DFT results

Within DFT-r2SCAN, MgZn3Ge2O8 (space group Cm) is found to have an avg. distance from Mg to its 4 NNs of 2.065 Å and an avg. distance from Zn to its 4 NNs of 2.074 Å.
ordered Mg0.75Zn0.25Te (space group Cm) was studied in DFT-HSE06, where its avg. distance from Mg to its 4 NNs equals 2.789 Å.